First-principles data

Crystal  Space group  Functional  Lowest polar transverse optical phonon frequency ωTO [1/cm]
triclinic Gd3CuO6  P-1  derived from displacements and Berry phases for the dielectric response (r2SCAN+U)  73
tetragonal Ba2YCu3O6  P4/mmm  derived from displacements and Berry phases for the dielectric response (r2SCAN+U)  97
LuWO4  P2/c  derived from displacements and Berry phases for the dielectric response (r2SCAN+U+rVV10)  133
orthorhombic Mn2VO5  Pnma  derived from displacements and Berry phases for the dielectric response (r2SCAN+U)  88
orthorhombic manganese uranate  Imma  derived from displacements and Berry phases for the dielectric response (r2SCAN+U)  161
tetragonal gadolinium vanadate  I41/amd  derived from displacements and Berry phases for the dielectric response (r2SCAN+U)  172
Rb2NaMnF6  I4/mmm  derived from displacements and Berry phases for the dielectric response (r2SCAN+U)  109
rhombohedral SrNi4O8  R-3m  derived from displacements and Berry phases for the dielectric response (r2SCAN+U)  93
Gd2MoO6  C2/c  derived from displacements and Berry phases for the dielectric response (r2SCAN+U)  79
Gd3InO6  R-3  derived from displacements and Berry phases for the dielectric response (r2SCAN)  186
tetragonal Sr2MnHfO6  I4/m  derived from displacements and Berry phases for the dielectric response (r2SCAN)  137
monoclinic Ca2InRuO6  C2/m  derived from displacements and Berry phases for the dielectric response (r2SCAN)  88